First-principles data

Formula  Space group  System  Functional  Cell parameter a [Å]  c-axis lattice parameter [Å]  Doped-site bond distance d_avg, averaged over the 14 nearest neighbours [Å]  Relative change in volume per atom [%]
Al2 Nb2 Ti1  P4/mbm  Mn_{Ti} defect, 1-in-6 replacement  r2SCAN  6.995  3.462  3.064  -0.394